DFT results

crystal, symmetry, method, result
CaTi2Rh2, I4/mmm, DFT-r2SCAN, absolute value of the nuclear quadrupole coupling constant of titanium 20.4 MHz; highest nuclear quadrupole resonance frequency of titanium 4.36 MHz; Vzz at the Rh nucleus -12.3 ×10²¹ V/m²; asymmetry parameter of the electric field gradient at Rh 0.00
Ca2Rh5InB2, P4/mbm, DFT-r2SCAN, absolute value of the nuclear quadrupole coupling constant of indium 145 MHz; highest nuclear quadrupole resonance frequency of indium 24.2 MHz; Vzz at the B nucleus 0.33 ×10²¹ V/m²; asymmetry parameter of the electric field gradient at B 0.58; absolute value of the nuclear quadrupole coupling constant of boron 0.323 MHz; highest nuclear quadrupole resonance frequency of boron 0.170 MHz